When a C atom (bonded to 3 H and C) of intact adsorbed EtOH on hydroxylated m-HfO$_2$(001) slab with 7.6 bridge-bonded OH per nm² of surface (adsorbed at a surface density of 0.95 × 10¹⁴ per cm²) is calculated with r2SCAN ΔSCF on r2SCAN+rVV10 geometries (remark: not checked against measurements), the core-level C 1s binding-energy shift (relative to C bonded to 3 H and C in gaseous EtOH) is -0.14 eV, the initial-state part of the C 1s shift (relative to C bonded to 3 H and C in gaseous EtOH) is 0.98 eV and the final-state (screening) part of the C 1s shift (relative to C bonded to 3 H and C in gaseous EtOH) is -1.12 eV.

When a C atom (in a molecule with no bond to the surface; bonded to 3 H and N; one of 4 alike) of intact adsorbed Zr(NEtMe)4 on amorphous SiO2 with 4.1 Si-CH3 per nm² (coverage 0.69 per nm²) is calculated with r2SCAN ΔSCF on r2SCAN+rVV10 geometries (remark: not checked against measurements; one small patch, and a learned potential made the glass), the core-level C 1s binding-energy shift (relative to C bonded to 3 H and N in gaseous Zr(NEtMe)4, a mean over 4 such atoms) is -0.71 eV, the initial-state part of the C 1s shift (relative to C bonded to 3 H and N in gaseous Zr(NEtMe)4, a mean over 4 such atoms) is -0.25 eV and the final-state (screening) part of the C 1s shift (relative to C bonded to 3 H and N in gaseous Zr(NEtMe)4, a mean over 4 such atoms) is -0.46 eV.